Calculated properties

Compound; Space group; Method; Result
La2PdCu3Zn4; P-4m2; r2SCAN meta-GGA; "interband imaginary permittivity ε″ at 3 eV 8.0; interband imaginary permittivity ε″ at 5 eV 5.3"
Zn6Ga2Al; P-1, no. 2; r2SCAN meta-GGA; "interband imaginary permittivity ε″ at 3 eV 9.9; interband imaginary permittivity ε″ at 5 eV 1.5"
MnPd6Pt; Fm-3m, no. 225; r2SCAN meta-GGA; "interband imaginary permittivity ε″ at 3 eV 11; interband imaginary permittivity ε″ at 5 eV 5.8"
Sr6Ge2ON; Fm-3m, no. 225; r2SCAN+rVV10; "interband imaginary permittivity ε″ at 0.5 eV 9.1; interband imaginary permittivity ε″ at 0.75 eV 4.4; interband imaginary permittivity ε″ at 1 eV 3.4; interband imaginary permittivity ε″ at 1.25 eV 1.8; interband imaginary permittivity ε″ at 1.5 eV 1.5; interband imaginary permittivity ε″ at 2 eV 1.6"